Formula	Symmetry	Method	Remark	E$_{mix}$ (ref. InSe and InTe, both Pnnm) [meV per atom]
In$_2$TeSe	#31	PBEsol+D3(BJ)	doubtful: it includes the strain energy of another functional's geometry	18.41